Si(100)-(2×1), with one NH2 and one H on each dimer, and every NH2 on the same side of the row, F atom (in C5H2F6O2; bonded to C; one of 6 alike) of reacted hexafluoroacetylacetone (enol) (inserted into a surface Si-Si bond), coverage 0.85 per nm² | HSE06 ΔSCF on r²SCAN+rVV10 geometries (remark: its lab check passed, but had no case like this; other products may be lower) | F 1s core-level binding energy (CLBE, from the surface's pre-adsorption vacuum level, aligned to one measured peak) 692.21 eV
hydroxylated monoclinic HfO2(001), with 7.6 bridging OH per nm², F atom (bonded to N; one of 3 alike) of intact adsorbed NF3, coverage 0.95 per nm² | HSE06 ΔSCF on r²SCAN+rVV10 geometries (remark: its lab check passed, but had no case like this; at best metastable, as a reacted form is lower; less sure, as electrons probably drifted into a level that the hole pulls down) | F 1s core-level binding energy (CLBE, from the surface's pre-adsorption vacuum level, aligned to one measured peak) 693.82 eV
pristine anatase TiO₂(101), F atom (bonded to Cl, and to Ti of the surface; one of 2 alike) of intact adsorbed ClF3, adsorbed at a surface density of 0.86 × 10¹⁴ per cm² | r²SCAN ΔSCF on r²SCAN+rVV10 geometries (remark: its lab check passed, but had no case like this; at best metastable, as a reacted form is lower; less sure, as electrons probably drifted into a level that the hole pulls down) | F 1s core-level binding energy (CLBE, from the surface's pre-adsorption vacuum level, aligned to one measured peak) 690.52 eV
pristine Co(0001), F atom (bonded to 3 Co of the surface) of reacted CF2 (split into CF (on Co) and F (on Co)), adsorbed at a surface density of 1.19 × 10¹⁴ per cm² | r²SCAN ΔSCF on r²SCAN+rVV10 geometries (remark: its lab check passed, but had no case like this; other products may be lower) | F 1s BE (vs. E_F, one-point calibration to experiment) 683.80 eV
a-Al₂O₃ with OH coverage of 7.2 nm⁻², F atom (in a molecule with no bond to the surface; bonded to C; F-C 1.31 Å; one of 4 alike) of intact adsorbed hexafluorobutadiene, adsorbed at a surface density of 0.90 × 10¹⁴ per cm² | r²SCAN ΔSCF on r²SCAN+rVV10 geometries (remark: its lab check passed, but had no case like this; one small patch, and a learned potential made the glass; the surface is metastable, as it has a lower form) | F 1s core-level binding energy (CLBE, from the surface's pre-adsorption vacuum level, aligned to one measured peak) 693.50 eV
amorphous Al₂O₃ on an amorphous InGaZnO₄ substrate, added F atom (bonded to 2 Al at 1.83 to 1.98 Å with an angle of 134°; 0.1 Å into the amorphous Al2O3 from the interface) at an O vacancy with added 2 F (charge 0; 0.5 Å into the amorphous Al2O3 from the interface) in a stack | PBEsol ΔSCF on HSE06 geometries (remark: atoms' shifts narrowly missed their lab check; one small model of the interface; includes a wider rearrangement of the stack; atoms move off their sites) | core-level F 1s binding energy (on a scale that puts the mean O 1s line of the amorphous Al2O3 at 531 eV, calibrated to one measured line of each element) 685.73 eV
bare C54-TiSi2(001), F atom (bonded to Ti of the surface) of reacted CF2 (split into CF (on Si and Ti) and F (on Ti)), coverage 0.64 per nm² | RPBE ΔSCF on r²SCAN+rVV10 geometries (remark: its lab check passed, but had no case like this; the thin slab distorts; the surface is metastable, as it has a lower form; other products may be lower) | F 1s BE (vs. E_F, one-point calibration to experiment) 683.74 eV
bare m-ZrO₂(1̄11) surface, F atom (bonded to Si, and to Zr of the surface; F-Si 1.80 Å, F-surface Zr 2.22 Å) of intact adsorbed SiF4, adsorbed at a surface density of 0.75 × 10¹⁴ per cm² | HSE06 ΔSCF on r²SCAN+rVV10 geometries (remark: its lab check passed, but had no case like this; at best metastable, as a reacted form is lower) | F 1s core-level binding energy (CLBE, from the surface's pre-adsorption vacuum level, aligned to one measured peak) 690.51 eV
amorphous HfO₂ on an amorphous InGa₃Zn₂O₈ substrate, added F atom (bonded to 1 Zn at 2.16 Å and 2 Hf at 2.25 to 2.50 Å; at the interface) at an O vacancy with added 2 F (charge 0; 0.2 Å into the amorphous HfO2 from the interface) in a stack | HSE06 ΔSCF (remark: atoms' shifts narrowly missed their lab check; one small model of the interface; includes a wider rearrangement of the stack; a lower structure may be missing) | core-level F 1s binding energy (on a scale that puts the mean O 1s line of the amorphous HfO2 at 531 eV, calibrated to one measured line of each element) 685.25 eV
clean (010) surface of β-Ga₂O₃, F atom (in C4F5; bonded to C; F-C 1.39 Å; one of 4 alike) of reacted hexafluorobutadiene (split into F (on Ga) and C4F5 (on Ga and O)), adsorbed at a surface density of 0.73 × 10¹⁴ per cm² | PBEsol ΔSCF on r²SCAN+rVV10 geometries (remark: its lab check passed, but had no case like this; the surface is metastable, as it has a lower form; other products may be lower) | F 1s core-level binding energy (CLBE, from the surface's pre-adsorption vacuum level, aligned to one measured peak) 691.88 eV
clean hexagonal La₂O₃(0001), F atom (bonded to 4 La of the surface) of reacted MoF6 (split into F5MoO (with O from the slab, on La) and F (on La)), adsorbed at a surface density of 0.83 × 10¹⁴ per cm² | PBEsol ΔSCF on r²SCAN+rVV10 geometries (remark: its lab check passed, but had no case like this; other products may be lower; a little less sure, as it converged slowly) | F 1s core-level binding energy (CLBE, from the surface's pre-adsorption vacuum level, aligned to one measured peak) 689.18 eV
distorted form of the adsorbate-free c-TaN(100) surface, F atom (bonded to Ta of the surface) of reacted CH3F (split into CH3 (on Ta) and F (on Ta)), adsorbed at a surface density of 0.65 × 10¹⁴ per cm² | r²SCAN ΔSCF on r²SCAN+rVV10 geometries (remark: its lab check passed, but had no case like this; the thin slab distorts; the surface is metastable, as it has a lower form; the slab is probably too thin, so it may be 0.4 eV off; other products may be lower) | F 1s BE (vs. E_F, one-point calibration to experiment) 684.32 eV
model 2 of an amorphous SiO₂ film on amorphous InGaZnO₄, added F atom (bonded to 1 Si at 1.92 Å and 1 In at 2.19 Å with an angle of 100°; 1.4 Å into the amorphous SiO2 from the interface) at an O vacancy with added 2 F (charge 0; 1.8 Å into the amorphous SiO2 from the interface) in a stack | PBEsol ΔSCF on HSE06 geometries (remark: atoms' shifts narrowly missed their lab check; one small model of the interface) | F 1s core-level binding energy referenced to the a-InGaZnO₄ VBM (calibrated against one experimental line) 683.10 eV
bare Al(111), F atom (in F5W; bonded to W, and to Al of the surface; one of 3 alike) of the adsorbed product of the step WF6 → WF5* + F*, coverage 0.91 per nm² | r²SCAN ΔSCF on r²SCAN+rVV10 geometries (remark: its lab check passed, but had no case like this; the product may have lower forms) | F 1s BE (vs. E_F, one-point calibration to experiment) 685.43 eV
hydroxylated wz-ZnO(0001) (5.6 μ-OH nm⁻²), F atom (bonded to Si; one of 4 alike) of intact adsorbed SiF4, adsorbed at a surface density of 0.92 × 10¹⁴ per cm² | r²SCAN ΔSCF on r²SCAN+rVV10 geometries (remark: its lab check passed, but had no case like this; the slab has an unscreened polarization field; the slab's own field lowers the top's lines by roughly 0.2 eV against the substrate's; a bond of the surface opens) | F 1s core-level binding energy (CLBE, from the surface's pre-adsorption vacuum level, aligned to one measured peak) 690.01 eV
AlN(0001) surface with three F atoms per four surface Al atoms, surface F atom (bonded to Al; level with the adsorbate-free surface's top heavy atom; one of 5 alike) beside intact adsorbed WF6, adsorbed at a surface density of 1.00 × 10¹⁴ per cm² | PBEsol ΔSCF on r²SCAN+rVV10 geometries (remark: its lab check passed, but had no case like this; the slab has an unscreened polarization field; the slab's own field lowers the top's lines by roughly 0.55 eV against the substrate's; a bond of the surface opens) | F 1s core-level binding energy (CLBE, from the surface's pre-adsorption vacuum level, aligned to one measured peak) 690.14 eV